Simulation summary

crystal & space group & system & method & remark & result \\
\hline
CaBiO$_{3}$ & R3 & conduction-band electrons & HSE06 + SOC & - & Seebeck coefficient α for a doping density of 1e+18/cm³ at 300 K -644 μV K⁻¹; Seebeck coefficient α for a doping density of 1e+19/cm³ at 300 K -447 μV K⁻¹; Seebeck coefficient α for a doping density of 1e+20/cm³ at 300 K -257 μV K⁻¹; Seebeck coefficient α for a doping density of 1e+21/cm³ at 300 K -121 μV K⁻¹ \\
RuBr3 & P63/mcm & - & r²SCAN+rVV10 & - & Ru-projected ⟨ω$_{ph}$⟩ 179 cm^-1; Br-projected ⟨ω$_{ph}$⟩ 133 cm^-1 \\
YHfSbO$_{6}$ & P$\bar{3}$1c & conduction-band electrons & HSE06 + SOC & - & maximum power factor divided by relaxation time at 300 K 13 ×10¹⁰ W/(m K² s); maximum power factor divided by relaxation time at 600 K 29 ×10¹⁰ W/(m K² s); maximum power factor divided by relaxation time at 900 K 40 ×10¹⁰ W/(m K² s) \\
BaPtS$_{2}$ & Cmcm & - & r²SCAN + SOC & The undoped crystal's own electrons and holes change the coefficient by 10 μV/K or more up to 10¹⁹ per cm³ at 300 K, up to 10²⁰ at 600 K and up to 10²⁰ at 900 K, and the second set's often at heavier doping and lower temperature too. Those values, of which some even have their sign reversed, hang on the gap, and on giving electrons and holes the same relaxation time. r2SCAN usually makes a gap too narrow. HSE06 gives these bands a gap of 0.92 eV & intrinsic Seebeck coefficient along the a axis at 300 K -316 μV K⁻¹; intrinsic Seebeck coefficient along the a axis at 600 K -342 μV K⁻¹; intrinsic Seebeck coefficient along the a axis at 900 K -311 μV K⁻¹; intrinsic Seebeck coefficient along the b axis at 300 K -460 μV K⁻¹; intrinsic Seebeck coefficient along the b axis at 600 K -331 μV K⁻¹; intrinsic Seebeck coefficient along the b axis at 900 K -292 μV K⁻¹ \\